Computed values

According to r²SCAN, Ni$_{3}$Pt$_{12}$Zn [P4/mmm, No. 123] has a states at the Fermi level of 1.18 per eV per atom. At the r²SCAN level, In$_{5}$Mn$_{2}$Nb$_{4}$ [P2/m, No. 10] shows a states at the Fermi level of 0.43 per eV per atom. At the r²SCAN level, CaGaNi$_{4}$ [Cmmm, No. 65] shows a states at the Fermi level of 0.66 per eV per atom. At the r²SCAN level, Ir$_{8}$Y$_{3}$Zn [R3m, No. 160] shows a states at the Fermi level of 0.90 per eV per atom. According to r²SCAN, AlSi$_{2}$Y$_{2}$ [Immm, No. 71] has a states at the Fermi level of 0.46 per eV per atom. At the r²SCAN level, In$_{2}$IrY [Cmcm, No. 63] shows a states at the Fermi level of 0.56 per eV per atom. According to r²SCAN, AlGaY [C2/m, No. 12] has a states at the Fermi level of 0.50 per eV per atom. According to r2SCAN+rVV10, Nb$_{2}$S$_{4}$Se$_{2}$W [Cm, No. 8] has a states at the Fermi level of 0.25 per eV per atom. According to r²SCAN, Ni$_{4}$RhZn$_{5}$ [P4/mmm, No. 123] has a states at the Fermi level of 0.38 per eV per atom. At the r2SCAN+rVV10 level, Co$_{2}$MnTe$_{3}$ [P2$_{1}$/m, No. 11] shows a states at the Fermi level of 0.39 per eV per atom. At the r²SCAN level, Au$_{2}$BiY [Fm$\bar{3}$m, No. 225] shows a states at the Fermi level of 0.30 per eV per atom. According to r²SCAN, Y2PdCu3 [Pmm2] has a states at the Fermi level of 0.59 per eV per atom.